Computed values

bazirite (BaZrSi3O9) by r2SCAN => vibrational free energy (50 K) 87 meV/atom, vibrational free energy (100 K) 86 meV/atom, vibrational free energy (200 K) 77 meV/atom, vibrational free energy (298 K) 62 meV/atom, vibrational free energy (600 K) -15 meV/atom, vibrational free energy (1000 K) -169 meV/atom
Sc4TiN4 [I4/m, tetragonal] by r2SCAN => vibrational free energy (50 K) 67 meV/atom, vibrational free energy (100 K) 67 meV/atom, vibrational free energy (200 K) 61 meV/atom, vibrational free energy (298 K) 48 meV/atom, vibrational free energy (600 K) -28 meV/atom, vibrational free energy (1000 K) -185 meV/atom
rock-salt RbF by r2SCAN => vibrational free energy (50 K) 23 meV/atom, vibrational free energy (100 K) 18 meV/atom, vibrational free energy (200 K) -7 meV/atom, vibrational free energy (298 K) -43 meV/atom, vibrational free energy (600 K) -198 meV/atom, vibrational free energy (1000 K) -463 meV/atom
Na2CuF4 [P21/c] by r2SCAN => vibrational free energy (50 K) 45 meV/atom, vibrational free energy (100 K) 43 meV/atom, vibrational free energy (200 K) 31 meV/atom, vibrational free energy (298 K) 9 meV/atom, vibrational free energy (600 K) -99 meV/atom, vibrational free energy (1000 K) -300 meV/atom
Ba5TeS4 [C2/m, monoclinic] by r²SCAN+rVV10 => vibrational free energy (50 K) 21 meV/atom, vibrational free energy (100 K) 15 meV/atom, vibrational free energy (200 K) -11 meV/atom, vibrational free energy (298 K) -48 meV/atom, vibrational free energy (600 K) -207 meV/atom, vibrational free energy (1000 K) -478 meV/atom
Mg2CdZnS4 [I-42m, tetragonal] by r2SCAN => vibrational free energy (50 K) 41 meV/atom, vibrational free energy (100 K) 37 meV/atom, vibrational free energy (200 K) 22 meV/atom, vibrational free energy (298 K) -4 meV/atom, vibrational free energy (600 K) -122 meV/atom, vibrational free energy (1000 K) -338 meV/atom
K2TeS3 [P21/c] by r²SCAN+rVV10 => vibrational free energy (50 K) 28 meV/atom, vibrational free energy (100 K) 23 meV/atom, vibrational free energy (200 K) 0.0 meV/atom, vibrational free energy (298 K) -34 meV/atom, vibrational free energy (600 K) -181 meV/atom, vibrational free energy (1000 K) -436 meV/atom
Nb2PtSe2S4 [C2/m, monoclinic] by r²SCAN+rVV10 => vibrational free energy (50 K) 41 meV/atom, vibrational free energy (100 K) 38 meV/atom, vibrational free energy (200 K) 23 meV/atom, vibrational free energy (298 K) -2 meV/atom, vibrational free energy (600 K) -119 meV/atom, vibrational free energy (1000 K) -332 meV/atom
PdCrTiO6 [P42nm, tetragonal] by r2SCAN => vibrational free energy (50 K) 74 meV/atom, vibrational free energy (100 K) 73 meV/atom, vibrational free energy (200 K) 67 meV/atom, vibrational free energy (298 K) 54 meV/atom, vibrational free energy (600 K) -21 meV/atom, vibrational free energy (1000 K) -174 meV/atom
MgZnSeS [R3m, rhombohedral] by r2SCAN => vibrational free energy (50 K) 37 meV/atom, vibrational free energy (100 K) 33 meV/atom, vibrational free energy (200 K) 17 meV/atom, vibrational free energy (298 K) -11 meV/atom, vibrational free energy (600 K) -135 meV/atom, vibrational free energy (1000 K) -359 meV/atom
MgGaAlTe4 [I-4, tetragonal] by r²SCAN+rVV10 => vibrational free energy (50 K) 27 meV/atom, vibrational free energy (100 K) 21 meV/atom, vibrational free energy (200 K) -3 meV/atom, vibrational free energy (298 K) -38 meV/atom, vibrational free energy (600 K) -189 meV/atom, vibrational free energy (1000 K) -448 meV/atom
Er2Sn2O7 [Fd-3m] by r2SCAN => vibrational free energy (50 K) 64 meV/atom, vibrational free energy (100 K) 62 meV/atom, vibrational free energy (200 K) 52 meV/atom, vibrational free energy (298 K) 34 meV/atom, vibrational free energy (600 K) -57 meV/atom, vibrational free energy (1000 K) -233 meV/atom
Sr6GaN5 [P63/mcm, hexagonal] by r2SCAN => vibrational free energy (50 K) 43 meV/atom, vibrational free energy (100 K) 39 meV/atom, vibrational free energy (200 K) 23 meV/atom, vibrational free energy (298 K) -2 meV/atom, vibrational free energy (600 K) -121 meV/atom, vibrational free energy (1000 K) -337 meV/atom
MnInHfS3 [Cmcm, orthorhombic] by r2SCAN => vibrational free energy (50 K) 31 meV/atom, vibrational free energy (100 K) 26 meV/atom, vibrational free energy (200 K) 4 meV/atom, vibrational free energy (298 K) -28 meV/atom, vibrational free energy (600 K) -170 meV/atom, vibrational free energy (1000 K) -417 meV/atom
AgGaCr4S8 [F-43m, cubic] by r2SCAN => vibrational free energy (50 K) 45 meV/atom, vibrational free energy (100 K) 43 meV/atom, vibrational free energy (200 K) 31 meV/atom, vibrational free energy (298 K) 9 meV/atom, vibrational free energy (600 K) -98 meV/atom, vibrational free energy (1000 K) -298 meV/atom
AgMg2GaSe4 [I-42m, tetragonal] by r²SCAN+rVV10 => vibrational free energy (50 K) 30 meV/atom, vibrational free energy (100 K) 25 meV/atom, vibrational free energy (200 K) 3 meV/atom, vibrational free energy (298 K) -30 meV/atom, vibrational free energy (600 K) -173 meV/atom, vibrational free energy (1000 K) -422 meV/atom
mackinawite (FeS) [P4/nmm, tetragonal] by r²SCAN+rVV10 => vibrational free energy (50 K) 42 meV/atom, vibrational free energy (100 K) 40 meV/atom, vibrational free energy (200 K) 26 meV/atom, vibrational free energy (298 K) 2 meV/atom, vibrational free energy (600 K) -112 meV/atom, vibrational free energy (1000 K) -321 meV/atom
AgAlTe2 [I-42d] by r²SCAN+rVV10 => vibrational free energy (50 K) 25 meV/atom, vibrational free energy (100 K) 18 meV/atom, vibrational free energy (200 K) -9 meV/atom, vibrational free energy (298 K) -47 meV/atom, vibrational free energy (600 K) -206 meV/atom, vibrational free energy (1000 K) -477 meV/atom
MgHgTe2 [I-42d, tetragonal] by r²SCAN+rVV10 => vibrational free energy (50 K) 20 meV/atom, vibrational free energy (100 K) 11 meV/atom, vibrational free energy (200 K) -20 meV/atom, vibrational free energy (298 K) -62 meV/atom, vibrational free energy (600 K) -235 meV/atom, vibrational free energy (1000 K) -525 meV/atom
gamma-B by r2SCAN => vibrational free energy (50 K) 129 meV/atom, vibrational free energy (100 K) 129 meV/atom, vibrational free energy (200 K) 128 meV/atom, vibrational free energy (298 K) 124 meV/atom, vibrational free energy (600 K) 88 meV/atom, vibrational free energy (1000 K) -5 meV/atom
HfPdAs [P-62m] by r2SCAN => vibrational free energy (50 K) 24 meV/atom, vibrational free energy (100 K) 18 meV/atom, vibrational free energy (200 K) -6 meV/atom, vibrational free energy (298 K) -42 meV/atom, vibrational free energy (600 K) -196 meV/atom, vibrational free energy (1000 K) -459 meV/atom
Ca4GeP4 [P42/nmc, tetragonal] by r2SCAN => vibrational free energy (50 K) 36 meV/atom, vibrational free energy (100 K) 34 meV/atom, vibrational free energy (200 K) 18 meV/atom, vibrational free energy (298 K) -7 meV/atom, vibrational free energy (600 K) -128 meV/atom, vibrational free energy (1000 K) -347 meV/atom
Ni2In-type Zr2Al by r2SCAN => vibrational free energy (50 K) 34 meV/atom, vibrational free energy (100 K) 30 meV/atom, vibrational free energy (200 K) 13 meV/atom, vibrational free energy (298 K) -15 meV/atom, vibrational free energy (600 K) -143 meV/atom, vibrational free energy (1000 K) -371 meV/atom
CrP2S6 [R3, rhombohedral] by r²SCAN+rVV10 => vibrational free energy (50 K) 49 meV/atom, vibrational free energy (100 K) 46 meV/atom, vibrational free energy (200 K) 33 meV/atom, vibrational free energy (298 K) 11 meV/atom, vibrational free energy (600 K) -96 meV/atom, vibrational free energy (1000 K) -295 meV/atom